{"formula": "α-cristobalite SiO2(101) with 2.4 OSiMe3 and 2.4 OH per nm²", "case": "Si atom (in C3H9Si; bonded to 3 C, and to O of the surface) of the adsorbed product of the step O-H* + SiMe3(NMe2) → O-SiMe3* + HNMe2, coverage 0.61 per nm²", "xc": "HSE06 ΔSCF on r²SCAN+rVV10 geometries", "remark": "not checked against measurements; one of several forms of this termination; the product may have lower forms", "Si 2p3/2 CLS (reference: Si bonded to N and 3 C in SiMe3(NMe2) vapor) [eV]": -0.19}
{"formula": "bare Mo(110)", "case": "Si atom (bonded to N and 3 C) of intact adsorbed SiMe3(NMe2), coverage 0.89 per nm²", "xc": "r²SCAN ΔSCF on r²SCAN+rVV10 geometries", "remark": "not checked against measurements; at best metastable, as a reacted form is lower; the hole is probably overscreened in this small cell", "core-level Si 2p3/2 binding-energy shift (relative to Si bonded to N and 3 C in gaseous SiMe3(NMe2), after adding the adsorbate-free surface's work function) [eV]": 0.24, "final-state (screening) part of the Si 2p3/2 shift (relative to Si bonded to N and 3 C in gaseous SiMe3(NMe2), after adding the adsorbate-free surface's work function) [eV]": -1.86}
{"formula": "Ru(0001), with a quarter layer of O in hcp hollows (2×2)", "case": "Si atom (in ClHSi; bonded to H and Cl, and to O and Ru of the surface) of reacted SiH2Cl2 (split into ClHSi (on O and Ru), H (on Ru) and Cl (on Ru)), coverage 0.99 per nm²", "xc": "r²SCAN ΔSCF on r²SCAN+rVV10 geometries", "remark": "not checked against measurements; other products may be lower", "Si 2p3/2 CLS (reference: Si bonded to 2 H and 2 Cl in SiH₂Cl₂ gas, adsorbate-free surface WF added) [eV]": -3.21, "initial-state Si 2p3/2 binding-energy shift vs. Si bound to 2 H and 2 Cl in SiH₂Cl₂(g), with the adsorbate-free surface's work function added [eV]": -0.19, "final-state (screening) part of the Si 2p3/2 shift (relative to Si bonded to 2 H and 2 Cl in gaseous SiH2Cl2, after adding the adsorbate-free surface's work function) [eV]": -3.02}
{"formula": "bare (100)-oriented silicon surface with asymmetric dimers in a primitive (2×2) pattern", "case": "Si atom (bonded to O and 3 C) of intact adsorbed SiMe3(OH), adsorbate coverage of 0.85 per nm²", "xc": "HSE06 ΔSCF on r²SCAN+rVV10 geometries", "remark": "not checked against measurements; at best metastable, as a reacted form is lower", "core-level Si 2p3/2 binding-energy shift (relative to Si bonded to O and 3 C in gaseous SiMe3(OH)) [eV]": 0.60}
{"formula": "NH₂- and NH-covered beta-phase Si₃N₄(0001) (6.0 and 6.0 per nm², respectively)", "case": "Si atom (in Cl2Si; bonded to 2 Cl, and to N and Si of the surface) of reacted SiCl2 (turned into Cl2H2NSi (with NH2 from the slab, on Si)), adsorbate coverage of 0.67 per nm²", "xc": "r²SCAN ΔSCF on r²SCAN+rVV10 geometries", "remark": "not checked against measurements; other products may be lower", "shift in Si 2p3/2 core ionisation energy relative to silicon attached to 2 Cl in SiCl₂ gas [eV]": -3.40, "Si 2p3/2 binding-energy shift excluding final-state relaxation, relative to Si coordinated to 2 Cl in gaseous SiCl₂ [eV]": -1.54, "final-state contribution to the Si 2p3/2 core-level shift relative to Si bonded to 2 Cl in gas-phase SiCl₂ [eV]": -1.86}
{"formula": "amorphous HfO₂ surface with OH at an areal density of 6.7 nm⁻²", "case": "Si atom (bonded to N and 3 C) of intact adsorbed trimethyl(pyrrolidino)silane, adsorbate coverage of 0.84 per nm²", "xc": "HSE06 ΔSCF on r²SCAN+rVV10 geometries", "remark": "not checked against measurements; one small patch, and a learned potential made the glass", "core-level Si 2p3/2 binding-energy shift (relative to Si bonded to N and 3 C in gaseous SiMe3(NC4H8)) [eV]": -0.33}
{"formula": "amorphous Al₂O₃ surface with OH at an areal density of 7.2 nm⁻²", "case": "Si atom (bonded to 3 H and Cl, and to O of the surface) of intact adsorbed SiH3Cl, adsorbate coverage of 0.90 per nm²", "xc": "r²SCAN ΔSCF on r²SCAN+rVV10 geometries", "remark": "not checked against measurements; one small patch, and a learned potential made the glass; the surface is metastable, as it has a lower form; a bond of the surface opens", "ΔE_B(Si 2p3/2) relative to gaseous SiH₃Cl (reference Si bound to 3 H and Cl) [eV]": -1.53, "initial-state part of the Si 2p3/2 shift (relative to Si bonded to 3 H and Cl in gaseous SiH3Cl) [eV]": -0.40, "final-state (screening) part of the Si 2p3/2 shift (relative to Si bonded to 3 H and Cl in gaseous SiH3Cl) [eV]": -1.13}